According to optB88-vdW, a neutral vacancy on the Ge sublattice (next to 1 Ge, 2 Si and 1 Sn) in Sn5Ge3Si4 (#1) (pure-element reservoirs, 24-atom supercell) (remark: doubtful: it includes the strain energy of another functional's geometry) has a ΔE_f of 0.7 eV.
According to HSE06+D3, a sheet of Mg2SeI2 (P-3m1) (3 layers) has an ionization potential of 6.7 eV.
According to PET-OMat-S (machine-learned potential), Mg3PdZn (#12) has a G_Hill of 22.38 GPa, a Young's modulus E in the Hill approximation of 59.34 GPa, a Poisson's ratio (Voigt–Reuss–Hill average) of 0.326, a longitudinal wave velocity of the polycrystalline aggregate of 4.382 km s⁻¹, a polycrystalline shear wave velocity of 2.227 km s⁻¹ and a θ_D from the mean sound velocity of 283.5 K.
At the GGA-PBEsol level, SnTiO3 (#11) shows a softest optical mode frequency at q = 0 (negative if unstable) of 47.51 cm⁻¹.
At the r²SCAN level, the (010) surface of Rb4IrO4 (C2/m) (6.5 Å film) (remark: doubtful: two programs disagree under PBEsol) shows a largest atomic spin magnetic moment of 1.328 μ_B.
According to HSE03, the (110) surface of Cs2GeBr6 (Fm-3m) (7.5 Å film) (remark: doubtful: it includes the strain energy of another functional's geometry) has a surface energy σ of 0.1 J/m².
According to optB88-vdW, the (110) surface plane of Ir2Ni (#71) (13.0 Å slab) has a calculated band gap E_g of 0.0 eV.
At the r²SCAN level, the (10-10) surface plane of TiIrP (#189) (5.4 Å slab) shows a surface energy σ of 2.3 J/m².
According to GGA-PBEsol, Ga on the Si site in ScZr4TiSi4 (#83) (1/16 substitution) has an average DOS within approximately ±0.4 eV of the Fermi level of 0.841 states/eV per atom.
According to r²SCAN, a neutral N interstitial in Mg4Ga2N (#141) (pure-element reservoirs, 28-atom supercell) has a ΔE_f of -0.4 eV.
At the GGA-PBEsol level, a neutral Ta vacancy (next to 12 Mn and 4 Ta) in TaMn3 (P3m1) (36-atom cell) (remark: not the ground state) shows an average DOS within approximately ±0.4 eV of the Fermi level of 1.280 states/eV per atom, a spin polarisation in the vicinity of the Fermi level of -4.31 %, a total spin magnetic moment of the cell of 8.462 μ_B and a largest atomic spin magnetic moment of 2.837 μ_B.
At the LDA level, ordered In0.6Ga0.4As0.8Sb0.2 (#160) (remark: doubtful: it includes the strain energy of another functional's geometry) shows a formation energy from the elements of -0.2 eV per atom.
According to r²SCAN, In4Cu4Bi3Sb (P-43m) has a calculated band gap E_g of 0.0 eV.
According to vdW-DF2, S on the O site (6-fold site) in BaPbTa2O6 (#65) (1/18 substitution) has a substitutional energy of 4.1 eV.
At the r²SCAN level, LiFeAl2O6 (#12) (remark: not the ground state) shows a largest atomic spin magnetic moment of 2.568 μ_B.
According to r²SCAN, a neutral Fe antisite on the Sc site (20-fold site) in ScFe3 (#166) (iron-rich, 36 atoms/cell) (remark: doubtful) has a ΔE_f of 1.9 eV.
At the r2SCAN+D3(BJ) level, ordered Ta0.75Nb0.25Se0.25S2.75 (#6) shows an average distance between Ta and its 8 nearest neighbours of 2.552 Å and an average distance between Nb and its 8 nearest neighbours of 2.522 Å.
At the r²SCAN level, the (010) surface plane of MnFeGe (#59) (7.5 Å slab) shows a surface energy σ of 1.7 J/m².
According to r2SCAN+rVV10, ordered ScZr1.5Ti0.5NbC4 (#12) has an average volume per atom of 12 Å³/atom.
At the HSE06@PBE level, a sheet of δ-GaSe (#186) (1 monolayer) shows an ionization potential of 6.2 eV. Experimentally, GaSe (phase not stated) has an ionisation energy of 5.4 eV.
At the GGA-PBEsol level, Sn on the Ge site in Ti5Ge3 (#162) (1/18 substitution) shows a substitutional energy of 1.2 eV.
According to HSE06, BiInO3 (#161) has a calculated smallest direct gap of 4.533 eV.
At the HSE06 level, Pd substituting for Pt (4-fold site) in Y2Pt3AuAl4 (P-4m2) (1 in 12) shows a substitutional energy of 0.3 eV.
According to GGA-PBEsol, Ca4MgTe3S2 (#44) has a conduction-band effective mass of 0.44 m_0.
According to LDA, the (010) surface plane of Mg2BN2Br (#15) (9.9 Å slab) has a conduction band minimum below the vacuum level of 3.1 eV.
At the r²SCAN level, a neutral Ti-on-Pd antisite (5-fold site) in Sr2TiPd3As4 (P-4m2) (40-atom cell) shows an average DOS within approximately ±0.4 eV of the Fermi level of 0.501 states/eV per atom.
At the rVV10 level, FeCoNi6 (#225) (remark: doubtful: it includes the strain energy of another functional's geometry) shows a formation energy from the elements of 0.0 eV per atom.
At the GGA-PBEsol level, a neutral vanadium antisite on the Ti site (site 3 of 3) in HfTi3VN5 (#8) (pure-element reservoirs, 30-atom supercell) shows a ΔE_f of 1.5 eV.
According to HSE06, ScAg2Zn (#99) (remark: doubtful: it includes the strain energy of another functional's geometry) has a formation energy from the elements of -0.2 eV per atom.
At the HSE06 level, Si substituting for Al (next to 9 Al and 3 Mo) in MoAl5 (R-3c) (1 in 40) shows a substitutional energy of 0.8 eV.
At the SOGGA level, the (100) surface plane of La6ZnIn5 (#65) (8.2 Å slab) shows an average DOS within approximately ±0.2 eV of the Fermi level of 1.270 states/eV per atom.
At the r2SCAN+SOC level, Nb3MoRu (Cmcm) shows an average DOS within approximately ±0.2 eV of the Fermi level of 0.407 states/eV per atom.